First-principles data

DFT-r2SCAN run on NH4AlGeO4 (space group I-4) finished: energy of formation = -1.51 eV/atom
DD-r2SCANH with spin-orbit coupling run on rhombohedral NbScMg₂O₆ (space group R3, rhombohedral) finished: computed band gap = 6.35 eV
DFT-r2SCAN run on tetragonal Gd₂Ba₆Te₃O₁₈ (space group I4/mmm, tetragonal) finished: density = 6.64 g/cm³, energy above competing phases = 14 meV/atom, cohesive energy = 5.30 eV/atom
r2SCAN+rVV10 run on LiIn3AlAs3Se2 (space group Imm2) finished: density = 4.86 g/cm³, energy above competing phases = 49 meV/atom
DFT-r2SCAN run on triclinic Tl₂Sb₂O₉P₂ (space group P1, triclinic) finished: energy of formation = -1.80 eV/atom
r2SCAN+U run on monoclinic HfNiLa₂O₆ (space group P2₁/c, monoclinic) finished: shear modulus = 73 GPa, Young's modulus = 190 GPa
r2SCAN+rVV10 run on triclinic W₄Sc₃CoY₄O₂₄ (space group P1, triclinic) finished: shear modulus = 89 GPa, Young's modulus = 228 GPa
DFT-r2SCAN run on tetragonal NiMgLi₃O₂F₃ (001) surface (space group P4/nmm, tetragonal) finished: surface energy = 0.45 J/m2
r2SCAN+rVV10 run on TiSn4S6 (space group Cc) finished: energy above competing phases = 136 meV/atom
r2SCAN+rVV10 run on C15 V₂Ta (311) surface (space group Fd3̄m, cubic) finished: surface energy = 3.15 J/m2
DFT-r2SCAN run on orthorhombic Al₂NiSc (space group Cmcm, orthorhombic) finished: bulk modulus = 114 GPa
DFT-r2SCAN run on tetragonal SnZnK₂Se₄ (space group I4̄2m, tetragonal) finished: density = 4.35 g/cm³, cohesive energy = 3.07 eV/atom